DFT results

According to r²SCAN+rVV10 with HSE06 band edges, a bilayer with WSSe on top of MoS2 has a conduction band discontinuity ΔEc (positive if higher in WSSe) of 0.810 eV.
According to r²SCAN+rVV10 with HSE06 band edges, WSSe on antimonene has a conduction band discontinuity ΔEc (positive if higher in WSSe) of 0.0756 eV.
At the r²SCAN+rVV10 with HSE06 band edges level, a bilayer with MoO3 on top of HfNBr (remark: unreliable, as it has next to no gap) shows a conduction band discontinuity ΔEc (positive if higher in MoO3) of -2.10 eV.
At the r²SCAN+rVV10 with HSE06 band edges level, a bilayer with PtTeS on top of HfSe2 shows a conduction band discontinuity ΔEc (positive if higher in PtTeS) of -0.443 eV.
At the r²SCAN+rVV10 with HSE06 band edges level, a bilayer with WSSe on top of HfSSe shows a conduction band discontinuity ΔEc (positive if higher in WSSe) of 1.44 eV.
According to r²SCAN+rVV10 with HSE06 band edges, a bilayer with HfS2 on top of MoSeS has a conduction band discontinuity ΔEc (positive if higher in HfS2) of -0.505 eV.
At the r²SCAN+rVV10 with HSE06 band edges level, a bilayer with ZrSSe on top of PdSe2 shows a conduction band discontinuity ΔEc (positive if higher in ZrSSe) of -1.14 eV.
According to r²SCAN+rVV10 with HSE06 band edges, a bilayer with ZnPS3 on top of In2Se3-oct has a conduction band discontinuity ΔEc (positive if higher in ZnPS3) of 2.03 eV.
At the r²SCAN+rVV10 with HSE06 band edges level, MoSSe on Mo0.5W0.5Se2 shows a conduction band discontinuity ΔEc (positive if higher in MoSSe) of 0.0177 eV.
According to r²SCAN+rVV10 with HSE06 band edges, a bilayer with MoTeS on top of WTe2 (remark: unreliable, as it has next to no gap) has a conduction band discontinuity ΔEc (positive if higher in MoTeS) of -1.01 eV.
According to r²SCAN+rVV10 with HSE06 band edges, MoO3 on InSe (remark: unreliable, as it has next to no gap) has a conduction band discontinuity ΔEc (positive if higher in MoO3) of -1.76 eV.
At the r²SCAN+rVV10 with HSE06 band edges level, WSe2 on Mo0.25W0.75Te2 shows a conduction band discontinuity ΔEc (positive if higher in WSe2) of 0.126 eV.